PBEsol gives the point defect Mo$_\text{Ni}$ in L12 Ni$_3$Mn (with 16.7% molybdenum) (remark: doubtful: the average over energy may be far from the value at the Fermi level itself, and can even change the other way) a DOS within ~0.4 eV of E$_F$ of 0.964 states/eV per atom and a spin polarisation in the vicinity of the Fermi level of -6.28 %.